compound & symmetry & system & method & remark & result & lab value \\
\hline
Ba2CoCuO6 & P-3m1 & - & DFT-LDA & - & computed band-gap energy 0.00 eV & - \\
ordered Sn$_{0.5}$Ge$_{0.25}$Si$_{0.25}$ & R3m, no. 160 & (11$\bar{2}$0) surface plane, H-capped slab of thickness 8.6 Å & DFT (PBEsol) & - & computed smallest direct gap 1.147 eV & - \\
W$_{3}$S$_{4}$Se$_{2}$ & Cm, no. 8 & 2D sheet, 2L & DFT-LDA & doubtful & E$_{vac}$ − E$_{CBM}$ 3.73 eV & - \\
3C-SiC & F-43m & (110) surface, 15.5 Å film, hydrogen-capped & hybrid DFT (HSE06) & - & computed band-gap energy 2.61 eV & bulk SiC (3C, zincblende, F-43m): band gap 2.4 eV (298 K) \\
Ga$_{3}$Al$_{3}$As$_{5}$Sb & P3m1, no. 156 & zinc-for-aluminum substitution (Zn$_{\mathrm{Al}}$) (site 2 of 3), 1 out of 12 & MACE-MPA-0 (machine-learned potential) & - & substitutional energy 0.76 eV & - \\
1T-SnSe2 & P-3m1 & - & MACE-MPA-0+D3(BJ) (machine-learned potential) & - & enthalpy of formation -0.42 eV per atom & formation enthalpy -124.7 kJ/mol (298 K) \\
Zn$_{4}$Si$_{3}$GeN$_{8}$ & P1, no. 1 & - & DFT (PBE) & - & polycrystalline shear modulus in the Voigt-Reuss-Hill approximation 83.90 GPa; Hill Young's modulus E$_{H}$ 215.2 GPa; Γ-point frequency of the computational cell's topmost phonon branch 866.3 cm⁻¹; formation energy referenced to the P21/c phases of ZnGeN$_{2}$ and ZnSiN$_{2}$ 3.641 meV atom⁻¹; Poisson's ratio (Voigt–Reuss–Hill average) 0.283; longitudinal wave speed c$_{L}$ in a polycrystal 7.581 km s⁻¹ & - \\
antifluorite Mg2Ge & Fm-3m & (311) surface, 5.8 Å film & DFT (r2SCAN) & - & surface energy 1.26 J m⁻² & - \\